Simulation summary

compound, symmetry, case, theory, remark, result
monoclinic Cu3InGa2Te6, "Cm, #8", -, r²SCAN, -, formation energy -0.30 eV/atom
monoclinic ordered Ga0.5Al0.5BN2, "Cm, #8", "-2.4% biaxial strain in the (100) plane, other dimensions held", GGA-PBEsol, -, calculated energy band gap 3.69 eV
MgAl2O4 spinel, "Fd-3m, #227", -, OFR2, -, calculated energy band gap 5.45 eV
cubic ScHfRh2, "Fm-3m, #225", -, HSE, -, calculated energy band gap 0.00 eV
rhombohedral ordered In0.5Al0.5P0.25Sb0.75, "R3m, #160", -3% biaxial strain in the (0001) plane, GGA-PBEsol, without LO-TO splitting, highest phonon wavenumber at q = 0 (without LO–TO splitting) 410 1/cm
tetragonal Au2AgZn, "P4/mmm, #123", at 16 GPa, MS-B86bl, -, cell volume per atom 14.8 Å3/atom
LiCaCl3, R3c, -, HSE, -, electron band mass 0.43 mₑ
Ge4MgSSe4, R3m, -, HSE, -, calculated smallest direct gap 1.620 eV